DFT results

According to r2SCAN meta-GGA, La2Fe3IrGe4 (P-4m2) has an average Bader volume of La of 21.3 Å3, an average Bader volume of Fe of 13.8 Å3, an average Bader volume of Ir of 22.4 Å3 and an average Bader volume of Ge of 19.6 Å3.
According to r2SCAN meta-GGA, Sc3ZrC2Sb2 (P3m1) has an absorption cross section per unit volume of a small sphere in water from 400 to 700 nm of 19 μm²/μm³ and an absorption cross section per unit volume of a small sphere in water from 700 to 1350 nm of 4.2 μm²/μm³.
According to r2SCAN meta-GGA, SrGa2P2 (P63/mmc) has an electron density-of-states effective mass of 1.2 m_e, a Nc at 300 K of 3.5e+19 cm⁻³, an energy offset of the second conduction band from the first of 0.00 eV, a hole effective mass of 0.18 m_e, a DOS effective mass m*_DOS (holes) of 0.22 m_e and an effective valence band density of states (300 K) of 2.6e+18 cm⁻³.
At the r2SCAN meta-GGA level, Ca2PtSn3 (Cm) shows a bare Drude plasma energy of 3.11 eV, a minimum unscreened ħω_p over polarizations of 2.61 eV, a first (lowest) plasmon energy of 12.84 eV, an αs (opaque sample) of 44 %, a visible light transmittance of a 10 nm film of 21 % and a width of the hyperbolic region of 0.00 eV.